At the rev-vdW-DF2 level, the band of the bend of GeH bonded to Ge and two Si (2 modes per cell) at the reacting site after the step BH3(g) → BH2* + H* (at two bonded surface atoms (bare Ge and bare Ge)) on otherwise H-terminated Si(110) (cell area 1.3 nm²) (remark: not checked against measurements; the product may have lower forms) shows an IR intensity per cell from the dynamic dipole normal to the surface of 0.2 km/mol. According to DFT (PBEsol), the band of the symmetric Si-O stretch of O bonded to two Si (mixed with the Si-C stretch of CH2 bonded to C and Si; the lower in wavenumber of 2 such; one mode per cell) at the reacting site after the step O-H* + O-Si(nPr)Cl2* → (O)2Si(nPr)Cl* + HCl (earlier: Si(nPr)Cl3 binds at O-H and loses Cl as HCl) on amorphous SiO2 with 4.1 OH per nm² (1.5 nm² cell) (remark: not checked against measurements; one small patch, and a learned potential made the glass; the product may have lower forms; less sure, as it couples to atoms that were held; rough, from few k-points) has an IR intensity per cell summed over both in-plane directions of 74 km/mol.